Simulation summary

We ran TASK on an O vacancy near the interface of amorphous Al2O3 on amorphous In3GaZn2O8 (6.8 Å into the amorphous In3GaZn2O8 from interface 1, at a site bonded to 1 Ga + 1 In + 2 Zn) (remark: one site in one model; shallow levels aren't counted; includes a wider rearrangement of the stack; a lower structure may be missing) and found that its stable defect charge at EF − EV = 0, with EV that of a-In₃GaZn₂O₈ is 2 e and its stable defect charge for the Fermi level at the bottom of the conduction band of amorphous In₃GaZn₂O₈ is 0.00 e. We ran DFT-HSE06 on substitutional nitrogen (N_O) with additional hydrogen near the a-HfO₂/a-In₃GaZn₂O₈ heterointerface (6.4 Å into the amorphous In3GaZn2O8 from interface 1) (remark: one site in one model; shallow levels aren't counted; the passivant doesn't stay bonded at the defect; includes a wider rearrangement of the stack) and found that its stable defect charge at EF − EV = 0, with EV that of a-In₃GaZn₂O₈ is 4 e and its stable defect charge for the Fermi level at the bottom of the conduction band of amorphous In₃GaZn₂O₈ is 0.00 e.